DFT (r2SCAN) predicts that Bi on Ge's site next to S on Ge's site in diamond-cubic Ge [Fd-3m] (at the measured lattice, charge -1) has a Ge Bader charge averaged over 2 atoms located 4.2 Å from the center of the defect of -0.03 e, a Ge Bader charge averaged over 2 atoms located 4.3 Å from the center of the defect of 0.04 e, a Ge Bader charge averaged over 2 atoms located 4.7 Å from the center of the defect of -0.01 e and a Ge Bader charge averaged over 3 atoms located 4.9 Å from the center of the defect of 0.01 e.
r²SCAN on HSE06 geometries gives Ir on Si's site in 3C-SiC [F-43m] (3C polytype, charge 0, spin 1/2, about Cs symmetry, nucleus: C with 4 Si at 1.88 to 1.89 Å, 4.77 Å from the atom with the most spin, mean of 2 alike, the highest in isotropic coupling's size of 4 such) (remark: probably depends on the cell's size) a N↑ − N↓ in the atom's Voronoi cell of 0.009 electrons.
rev-vdW-DF2 gives H2O adsorbed on the Ir(111) surface with 1.9 preadsorbed EtCp ligands per nm² (1.61 nm² cell) a d_max(O-H) within the adsorbate of 0.99 angstrom.
hybrid DFT (HSE06) predicts that C interstitial near the polar-face interfaces of SiO2 on 4H-SiC, model 3 (5.0 Å into the amorphous SiO2 from interface 2, the C face, (000-1), of 4H-SiC against SiO2, bonded to 1 O + 1 Si at charge +2, bonded to 1 O + 2 Si at charge -2) (remark: one site in one model; a metastable level; includes a wider rearrangement of the stack; not converged with the cell's size; this method missed its lab check) has a +2/+1 CTL referenced to the 4H-SiC VBM of 0.38 eV, a depth of the +2/+1 charge transition level below the conduction band edge of 4H-SiC of 2.76 eV, an E_t − E_v (+2/+1), a-SiO2 of 2.88 eV and an energy from the +2/+1 transition level up to the amorphous SiO2 CBM of 4.60 eV.
r²SCAN ΔSCF on HSE06 geometries predicts that an N atom (bonded to 2 Al at 1.76 to 1.83 Å and 1 Ga at 1.89 Å; 2.8 Å from the defect's centre; 1.2 Å into the Al0.25Ga0.75N from the interface at the N face (000-1) of Al0.25Ga0.75N) at an N vacancy (charge +3; 3.3 Å into the Al0.25Ga0.75N from the interface at the N face (000-1) of Al0.25Ga0.75N) in a stack of Si3N4/Al0.25Ga0.75N system (polar Al0.25Ga0.75N orientations) (remark: atoms' shifts narrowly missed their lab check; one small model of the interface; not converged with the cell's size) has a N 1s binding energy shift with respect to the same atom without the defect of -0.65 eV.
DD-PBE0 on HSE06 geometries predicts that Al_{Si}–P_{Si} in zircon-type ZrSiO4 (charge +1, spin 1/2, about Cs symmetry, nucleus: Al with 4 O at 1.71 to 1.81 Å, part of the defect, 1.81 Å from the atom with the most spin) (remark: the sign means little, as η is near 1) has a ²⁷Al C_Q of -12.9 MHz.
r²SCAN on HSE06 geometries gives Al_{Ga}–Mg_{Ga} in beta-Ga2O3 (charge 0, spin 1/2, on the Ga site with 6 O at a mean 2.00 Å and the Ga site with 6 O at a mean 2.00 Å, about C1 symmetry, nucleus: O with 2 Ga at 1.81 to 1.82 Å and 1 Mg at 1.97 Å, 2.88 Å from the atom with the most spin) (remark: in a test radical the isotropic part was over 25% off the all-electron value) a ¹⁷O Fermi contact term of -8.37 MHz and a ¹⁷O anisotropic hfi parameter (A∥ − a)/2 of -9.48 MHz.
r²SCAN+rVV10 predicts that hexagonal WS2 [P63/mmc] (2H polytype, in shear on (10-10) along [-12-10], other stresses relaxed) (remark: past the first instability in r2SCAN+rVV10) has a lowest phonon frequency at 14% shear strain (small-supercell wavevectors, translational modes excluded, negative if imaginary) of 0.62 THz, a lowest phonon frequency at 17.5% shear strain (small-supercell wavevectors, translational modes excluded, negative if imaginary) of 0.56 THz and a lowest phonon frequency at 21% shear strain (small-supercell wavevectors, translational modes excluded, negative if imaginary) of 0.42 THz.
HISS gives an O vacancy with added OH near the interface of SiO2 on Si(001) (model 2) (0.8 Å into the Si from interface 1) (remark: one site in one model; a metastable level in HSE06; a lower structure may be missing; the same calculation in HSE06 missed its lab check) a defect level (0/-1) above E_V of silicon of 1.25 eV.
harmonic transition-state theory on r²SCAN+rVV10//rev-vdW-DF2 predicts that the elementary step AlCl3* + * → AlCl2* + Cl* on Co(0001) (remark: the same calculation in rev-vdW-DF2 missed its lab check on barriers; it probably has a faster way to split; an earlier saddle may be higher; a reactant or product has no intact minimum) has a log10 k_b (s⁻¹ per site, unit coverages) at 300 °C of 10.0.
RPBE gives Pt/Nb(110), single adatom at a close-packed step (remark: the same calculation in r2SCAN+rVV10 missed its lab check on barriers; the slab's magnetism may be an artefact) an activation energy for adatom hopping on the upper terrace of 0.511 eV, an energy barrier for hops parallel to the step, at its lower edge of 0.503 eV, a barrier for adatom descent by rolling over the step edge, from the upper-edge site of 0.906 eV, an E_ES (hopping), descent saddle relative to terrace saddle of 0.523 eV, an E_ex for descent of the step (from the upper edge) of 0.737 eV and an Ehrlich-Schwoebel (ES) barrier, exchange mechanism, as descent saddle minus terrace saddle of 0.353 eV.
HSE06-D3(BJ) on r²SCAN+rVV10 geometries predicts that a bilayer of H-WSeTe (Se-W-Te from the bottom) on H-WSeTe (Te-W-Se from the bottom) in AbA AbA stacking (sites lettered from the bottom, anions in capitals) (remark: not checked against measurements; sensitive to the layer spacing, which this method didn't relax) has a stacking energy relative to AbA BcB of 161.81 meV per unit cell.
G0W0@ωB97X-D3(BJ)//ωB97X-D3(BJ) predicts that gaseous Mo(NtBu)Me (name: (tert-butylimido)(methyl)molybdenum) (remark: not checked against measurements) has a binding energy of occupied level 19, counted from the highest, with levels of like energy grouped of 22.3 eV, a binding energy of occupied level 20, counted from the highest, with levels of like energy grouped of 22.7 eV and a binding energy of occupied level 21, counted from the highest, with levels of like energy grouped of 26.6 eV.
HISS predicts that the point defect v_{Sb} in zinc blende GaSb [F-43m] (net spin 0 μB at charge +1 and 1 μB at charge 0) (remark: one charge is never the lowest (negative U)) has a ΔQ (+1/0) of 6.08 amu^½ Å and a peak atomic displacement for the +1/0 charge-state pair of 0.65 angstrom.
r²SCAN-D4/SMD//B3LYP-D4 gives water-induced Ge–Si bond scission in aqueous Ge(SiH3)(OH)2-SiH3 (a molecular model of SiGe) (2 further explicit waters, in pure water, direct path with no adduct) (remark: this method missed its lab check; ωB97M-V's barriers for Ge and SiGe are far above those from measured etch rates) a free energy of activation ΔG_act (25 °C, max. rise from reactants or any prior minimum) of 156.2 kJ/mol and a log10 of the Eyring rate constant per bond (s⁻¹) in pure water at 25 °C of -14.6.
HSE06-D3(BJ)//r²SCAN+rVV10 gives the reaction Zr(OCH3)4* → Zr vacancy + Zr(OCH3)4(g) at a top Zr atom (originally bonded to 6 F) on (-111)-oriented β-ZrF4 surface (1.80 nm² cell) (remark: not checked against measurements; a state may be metastable) an energy to desorb the etch product of 2.96 eV.
optB88-vdW//rev-vdW-DF2 gives AlClI adsorbate on Al/Cu-terminated θ-phase CuAl2(101) (remark: the same calculation in rev-vdW-DF2 missed its lab check) a formation energy referenced to solid Al and gas-phase HCl, HI and H2 of -3.25 eV.
PBE0-D3(BJ)/SMD//B3LYP-D4 with no outer waters predicts that the aqueous conversion of [Sc(C2H5O7P2)(H2O)4] (pentagonal bipyramidal, singlet, ligand bound by 3 phosphoryl O, protonated at alcohol O and phosphoryl O) to [Sc(C2H6O7P2)(OH)(H2O)3] (octahedral, singlet, ligand bound by 2 phosphoryl O, protonated at alcohol O and phosphoryl O ×2) (balanced by liquid water; ligand, in any protonation state: 1-hydroxyethane-1,1-diphosphonate) (remark: not checked against measurements) has a standard Gibbs free energy change at 25 °C of 3.9 kJ/mol.
DFT-PBEsol predicts that Mn5 on θ-TaN(0001) terminated by a full NH layer in place of the next N (lowest flat-lying form) (remark: an idealized termination; the flat form isn't level) has a smallest Mn-Mn separation within the cluster of 2.29 angstrom, a distance to the nearest surface N atom of 1.90 angstrom, an overall charge state of the cluster from Bader charge analysis of 2.85 e, a Hirshfeld net spin population N↑ − N↓ of the cluster of 0.5 Bohr magnetons and an E_adh (vs. isolated cluster at its as-adsorbed geometry, positive if bound) of 7.42 eV.
G0W0@ωB97X-D3(BJ)//ωB97X-D3(BJ) gives gaseous GaBr3 (name: gallium tribromide) (remark: not checked against measurements) a binding energy of occupied level 2, counted from the highest, with levels of like energy grouped of 11.3 eV, a binding energy of occupied level 3, counted from the highest, with levels of like energy grouped of 11.3 eV, a binding energy of occupied level 4, counted from the highest, with levels of like energy grouped of 12.1 eV, a binding energy of occupied level 5, counted from the highest, with levels of like energy grouped of 12.9 eV, a binding energy of occupied level 6, counted from the highest, with levels of like energy grouped of 15.7 eV and a binding energy of occupied level 7, counted from the highest, with levels of like energy grouped of 24.3 eV.
r²SCAN+rVV10 predicts that acetic acid adsorbed on diamond(111), with one H on each top C atom (coverage 1.14 per nm², intact) has a nearest nonbonded approach of adsorbate O to surface H of 2.65 angstrom, a largest C-O bond length change upon adsorption of 0.003 angstrom, a largest C-H bond length change upon adsorption of 0.002 angstrom and a largest O-H bond length change upon adsorption of 0.001 angstrom.
DFT-PBEsol predicts that wurtzite Al0.75Sc0.25N with O on 6.25% of the anion sites and compensating vacancies on 2.08% of the cation sites ((0001) film at 0% biaxial strain, one quasi-random Al35Sc12N45O3 cell, uniform polarization reversal through the layered hexagonal structure) (remark: not checked against measurements) has a polarization switching barrier of 241.8 meV per formula unit and an energy offset of the reversed-polarization state from the starting state, without dopant migration of 9.2 meV per formula unit.
DD-PBE0 on HSE06 geometries predicts that the point defect Ta_{Zr} in monoclinic ZrO2 [P21/c] (charge 0, spin 1/2, about C1 symmetry, nucleus: Zr with 7 O at 2.05 to 2.28 Å, 3.44 Å from the atom with the most spin) has a N↑ − N↓ in the atom's Voronoi cell of 0.013 electrons.
optB88-vdW//rev-vdW-DF2 gives Si2H6(a) → SiH3SiH2(a) + H(a) on the Ru(0001) surface with a preadsorbed chlorine density of 5.9 atoms/nm² (1.02 nm² cell) (remark: the same calculation in rev-vdW-DF2 missed its lab check on clean surfaces' barriers; an adsorbate has partly split) a reverse reaction barrier with respect to separately adsorbed products of 0.47 eV.
RPBE on r²SCAN geometries gives interstitial Pd diffusion in orthorhombic TiSi2 [Cmcm] (axes a < c < b) (remark: not checked against measurements) a migration barrier within the (010) plane of 2.36 eV, an upper bound on the migration barrier for three-dimensional diffusion of 3.19 eV and a solution energy at the highest saddle point, relative to bulk Pd of 3.85 eV.
HSE06 ΔSCF predicts that an O atom (bonded to 2 Al at 1.76 to 1.78 Å and 1 Ga at 1.85 Å; 2.0 Å from the defect's centre; 0.5 Å into the amorphous Al2O3 from the interface) at an O vacancy (charge +2; 1.9 Å into the amorphous Al2O3 from the interface) in a stack of amorphous Al2O3/amorphous InGa3Zn2O8 heterostructure (remark: atoms' shifts narrowly missed their lab check; one small model of the interface) has an O 1s binding energy shift with respect to the same atom without the defect of 1.02 eV.
rev-vdW-DF2 predicts that the band of the bend of OH bonded to Hf (mixed with the torsion of OH bonded to Si; the higher in wavenumber of 2 such; one mode per cell) at the reacting site after the step O-Hf(C5H5)(OH)2* + H2O → O-Hf(OH)3* + CpH (earlier: HfCp(NMe2)3 binds at O-H and loses NMe2 as HNMe2, then H2O replaces the grafted group's NMe2 with OH, releasing HNMe2 (twice)) on hydroxylated α-cristobalite SiO2(101) (single silanols, 4.9 OH/nm²) (1.6 nm² cell) (remark: such values missed their lab check in r2SCAN+rVV10; the product may have lower forms; less sure, as it couples to atoms that were held) has an ω_harm of 637 cm⁻¹.
rev-vdW-DF2 predicts that SiH3SiHSiH3 on Si-terminated tetragonal WSi2(112) with 4.0 N(CH3)2 nm⁻² preadsorbed (1.24 nm² cell) (remark: this method missed its lab check on clean surfaces) has an E_f (vs. SiH4(g), H2(g)) of -0.10 eV and a change in adsorbate binding energy from the clean surface (positive = weakened, negative = strengthened) of 1.03 eV.
HISS predicts that interstitial Si near the interface of Si4O5N2 on Si(001) (1.6 Å into the Si from interface 1, bonded to 5 Si at charge +2, bonded to 4 Si at charge -1, Fermi level at the VBM of Si, against Si) (remark: one site in one model; the defect moves or rebonds away from this site; not checked against measurements) has an E^f (q = +1) of 3.02 eV, an E^f (q = 0) of 3.54 eV and an E^f (q = -1) of 5.17 eV.
DFT (r2SCAN) predicts that an O atom (bonded to 3 Ga; 2.68 Å from the defect) at an O vacancy (charge +2; the missing O was bonded to 3 Ga; nearest metals Ga at 1.8 Å, Ga at 1.9 Å, Ga at 3.3 Å, Ga at 3.5 Å and Ga at 3.6 Å) in In-Ga-O in the amorphous phase (In:Ga at. ratio 1:5) (remark: such values missed their lab check; a learned potential made the glass; includes a lasting rearrangement of the glass) has a nuclear quadrupole coupling constant C_Q of ¹⁷O of 6.15 MHz and a quadrupolar asymmetry parameter η_Q of 0.32.
LDA on r²SCAN+rVV10 geometries predicts that the Pt(111)/w-Al0.67Sc0.33N(0001)/Pt(111) capacitor in short circuit (8 cation planes thick, ordered alloy with zigzag chains of the rarer cation, fcc Pt strained to fit the film, abrupt single-domain model, with Sc in place of all the outermost cations at its top interface, polarized away from the top interface) (remark: not checked against measurements) has a top-contact Schottky barrier for electrons minus that of the stoichiometric contact of 0.39 eV.
BEEF-vdW on rev-vdW-DF2 geometries gives an ordered monolayer of the thiol C12H23F3S (R-SH → RS* + ½ H2, R = 12,12,12-trifluorododecyl) on adsorbate-free Ag(111) surface (3.97 molecules per nm², 2 per cell) (remark: not checked against measurements) a substrate work function before coating of 4.67 eV.